PBEsol ΔSCF on r2SCAN+rVV10 geometries predicts that a surface Ir atom (bonded to 9 Ir, and to Br of the adsorbate; 1.2 Å below the adsorbate-free surface's top heavy atom) beside adsorbed atomic Br on p(2×2)-O/Ir(111) (0.25 ML, fcc hollow) (0.98 nm⁻² coverage) has an Ir 4f7/2 binding energy (referenced to the Fermi level, calibrated to one measured line) of 60.53 eV and an Ir 4f7/2 chemical shift referenced to the substrate's own Ir 4f7/2 line of -0.28 eV.